DFT results

crystal; space group; case; theory; remark; equilibrium activation energy for diffusion by the N vacancy mechanism, relative to its most stable site (Hf-rich limit) [eV]; equilibrium Ea for N-vacancy-assisted diffusion from the ground-state site, N-rich [eV]
HfN; Fm-3m; dissolved Ru, rich limits set by the pure elements or spontaneous vacancies, ignoring other compounds; PBEsol on r2SCAN geometries; the same calculation in r2SCAN missed its lab check; 3.11; 8.69